hybrid DFT (HSE06) gives AlHBr in Immm (on the lattice of TlHBr) a calculated band gap of 2.4 eV.
hybrid DFT (HSE06) gives TiWSi4 in F222 a calculated band gap of 0.0 eV.
DFT (LDA) predicts that MgGeP2O8 in C2/m (+2% uniaxial strain along [001]) has a calculated band gap of 3.5 eV.
DFT (LDA) predicts that PdAl in Pmmn (lattice fixed to that of NiAl) has a calculated band gap of 0.0 eV.